Simulation summary

r2SCAN meta-GGA predicts that In3Sn(111) surface (space group Pm-3m) (5.4 Å thick film) (remark: doubtful) has a WF of 4.10 eV.
HSE06 hybrid DFT gives a Bi substitutional on Cu in güggenite (MgCu2O3) (6.25% Bi-doped) (remark: doubtful: the cells may differ in a second way, such as a distortion that only some of them made, so their differences needn't come from the stated change) a DOS near EF (about ±0.4 eV) of 0.204 states/eV per atom.
r2SCAN meta-GGA gives BaLa4(101) surface (space group I4/mmm) (3.7 Å thick film) a mean nearest-neighbor separation of 3.464 Å, a film thickness measured between the outermost atomic centers of 2.800 Å and a smallest interatomic separation of 3.376 Å.
HSE06 hybrid DFT gives Pt4GaSn(101) surface (space group P4/mmm) (13.7 Å thick film) a theoretical bandgap energy of 0.00 eV.
HSE06 hybrid DFT predicts that a neutral Zn vacancy (site 2 of 4) in Mg4Zn4S7Se (space group P3m1) (48 atoms/cell) has a theoretical largest spacing between adjacent energy levels near the Fermi level of 2.675 eV, a theoretical energy of the lowest unoccupied state relative to the highest occupied state of 0.053 eV, a total spin moment ms of the cell of 2 μ_B and a largest local magnetic moment (spin contribution) of 0.373 μ_B.
PBEsol+D3(BJ) predicts that Ca2GeP2(100) surface (space group Cmc21) (5.7 Å thick film) (remark: doubtful: it includes the strain energy of another functional's geometry) has an E_surf of 1.09 J/m2.
DFT (PBEsol) predicts that a Zn substitutional on Cu in orthorhombic SrCuO2 (1/8 substitution) has a DOS near EF (about ±0.4 eV) of 0.210 states/eV per atom.
DFT (PBEsol) predicts that neutral Ni on the Pd site in MnPdNi4 (space group F-43m) (24 atoms/cell) has a mean outward relaxation of the nearest neighbours around the defect of -0.026 Å and a max. displacement of host atoms of 0.031 Å.
DFT-LDA gives a two-dimensional crystal of TiBi (space group P4/nmm) (3L) a DOS near EF (about ±0.2 eV) of 0.835 states/eV per atom.
DFT (PBEsol) predicts that wurtzite BP(10-10) surface (space group P63mc) (8.3 Å thick film) has a theoretical bandgap energy of 0.60 eV. Experiment gives bulk BP (F-43m) a band gap of 2.0 eV (298 K).
HSE06 hybrid DFT gives Pd5Au4Bi(110) surface (space group P4/mmm) (9.5 Å thick film) a DOS near EF (about ±0.2 eV) of 0.266 states/eV per atom.
DFT (PBEsol) gives Mg2C3(010) surface (space group C2/m) (9.3 Å thick film) an electron affinity χ of 2.56 eV.
PET-OMAD-S (machine-learned potential) gives Pt3CuAl6(11-20) surface (space group P3m1) (4.2 Å thick film) an E_surf of 1.43 J/m2.
DFT-LDA predicts that the (10-10) surface of Pt3Cu2 (space group P-3m1) (9.4 Å film) has a DOS near EF (about ±0.2 eV) of 0.986 states/eV per atom.
HISS+SOC gives Ba2LaRh(100) surface (space group P4/nmm) (12.3 Å thick film) a WF of 2.36 eV.
MS0 predicts that CaIn5O8 (space group F-43m) has a DOS near EF (about ±0.4 eV) of 0.100 states/eV per atom.
LDA (VWN) predicts that HfZrTi2N4 (space group R-3m) has a DOS near EF (about ±0.4 eV) of 0.395 states/eV per atom.
HSE06 hybrid DFT predicts that neutral Sn on the Ti site in Ba3Ti2SnO9 (space group Cmm2) (30 atoms/cell) (remark: doubtful: the result may have an error that comes from the set-up or the analysis) has a mean outward relaxation of the nearest neighbours around the defect of 0.081 Å.
DFT-LDA predicts that LaCoSi3(100) surface (space group I4mm) (8.3 Å thick film) has a WF of 4.09 eV.
HISS predicts that CsHgInCl6(11-20) surface (space group P312) (6.8 Å thick film) has a theoretical lowest direct band-gap energy E_dir of 5.390 eV.
HSEsol predicts that neutral Si on the Sn site in GeSi3C3Sn (space group C2) (32 atoms/cell) has a theoretical largest spacing between adjacent energy levels near the Fermi level of 0.873 eV and a theoretical energy of the lowest unoccupied state relative to the highest occupied state of 0.873 eV.
DFT (PBEsol) gives Cs2CuAuCl2Br4(100) surface (space group I4/mmm) (11.2 Å thick film) a theoretical bandgap energy of 0.54 eV.
HSE06 hybrid DFT gives ScAgTe2(001) surface (space group P-421m) (9.1 Å thick film) an electron affinity χ of 3.85 eV.
r2SCAN meta-GGA predicts that neutral S on the Se site in Zn4SSeTe2 (space group I-4) (32 atoms/cell) has a mean outward relaxation of the nearest neighbours around the defect of -0.088 Å and a max. displacement of host atoms of 0.088 Å.
MACE-MPA-0 (machine-learned potential) predicts that a neutral Pt vacancy (site 1 of 3) in Mg2Pt4AlSi3 (space group P-4m2) (40-atom cell, from the pure elements) has an E_f of 1.71 eV.
DFT (PBEsol) gives a Si substitutional on Ga in LaRhPdGa2 (space group I-4m2) (1/10 substitution) a DOS near EF (about ±0.4 eV) of 0.612 states/eV per atom.
HSE06 hybrid DFT gives a Sr substitutional on U in UCu2Si2 (space group I4/mmm) (1/5 substitution) a DOS near EF (about ±0.4 eV) of 0.252 states/eV per atom, a spin polarisation in the vicinity of the Fermi level of 28.87 %, a total spin moment ms of the cell of 9.435 μ_B and a largest local magnetic moment (spin contribution) of 2.201 μ_B.
r2SCAN meta-GGA predicts that a neutral Ga vacancy in Zr2GaN (space group P63/mmc) (32 atoms/cell) has a mean outward relaxation of the nearest neighbours around the defect of -0.024 Å and a max. displacement of host atoms of 0.087 Å.
SOGGA gives a Ni substitutional on Ru in BaLaRu2Ge2 (space group P4mm) (1/8 substitution) a DOS near EF (about ±0.4 eV) of 0.698 states/eV per atom.
DFT (PBEsol) gives Pb4MgSe3S2 (space group P1) a ΔEf of -0.67 eV per atom.
WC gives an Ir substitutional on Rh (14-fold site) in Rh3Ga4 (space group R-3m) (1/12 substitution) a DOS near EF (about ±0.4 eV) of 0.443 states/eV per atom.
r2SCAN+rVV10 predicts that RuFeIrSi (space group F-43m) has a magnetization M of 1.14 Bohr magnetons per atom.